First-principles data

According to DFT-r2SCAN, infinite-layer CuCaO2 (uniaxial strain ε = -0.75% along [110]) has a mean transverse strain ε_trans of 0.161 %.
According to DFT-PBEsol, SiWCN in No. 156 has an elastic-constant Debye temperature T_D of 557.6 K.
According to MACE-MPA-0 (machine-learned potential), AlLa2Si in No. 38 has a VRH shear modulus G of 24.78 GPa, an aggregate Young's modulus Y (VRH) of 63.51 GPa, a Hill-averaged Poisson ratio of 0.281, an aggregate compressional wave velocity V_P of 3.986 km/s, an isotropic aggregate V_S of 2.198 km/s and an elastic-constant Debye temperature T_D of 243.3 K.
At the DFT-r2SCAN level, GaAgTe2 in No. 5 shows a length of lattice vector a of 6.126 Å, a unit cell dimension b of 6.121 Å, a lattice constant c of 6.554 Å, a mass density of 5.849 g/cc, a mean nearest-neighbour (NN) spacing of 2.690 Å and an avg. distance from Ga to its 4 NNs of 2.665 Å. Experiment gives GaAgTe2 (chalcopyrite, I-42d) a density of 6.05 g/cm³ (X-ray).
At the DFT-r2SCAN level, NiLaO3 in No. 74 shows a DOS near E_F (about ±0.2 eV) of 0.288 states/eV per atom.
At the DFT-PBEsol level, InGe in P4/mmm shows a computed bandgap energy of 0.00 eV.
At the PET-OMat-S (machine-learned potential) level, Ga5AlN6 in Cmmm shows a VRH shear modulus G of 142.4 GPa, an aggregate Young's modulus Y (VRH) of 349.4 GPa, a Hill-averaged Poisson ratio of 0.227, an aggregate compressional wave velocity V_P of 7.781 km/s, an isotropic aggregate V_S of 4.624 km/s and an elastic-constant Debye temperature T_D of 718.4 K.
According to GW (G₀W₀@HSE06), ordered CsK0.5Rb0.5AgP in No. 6 has a computed bandgap energy of 2.13 eV.
At the DFT-HSE06 level, LiZrIrGe in F-43m shows a mean atomic volume of 15.1 A^3/atom.
At the r2SCAN-L level, AlGaNAs in No. 156 shows an enthalpy of formation of -0.45 eV/atom.
At the DFT-HSE06 level, Mg6CaSr2Sb6 in No. 162 shows a computed bandgap energy of 1.47 eV.
At the PET-OMat-S (machine-learned potential) level, Au2BaP4 in No. 139 shows a VRH shear modulus G of 24.30 GPa, an aggregate Young's modulus Y (VRH) of 65.49 GPa and a Hill-averaged Poisson ratio of 0.348.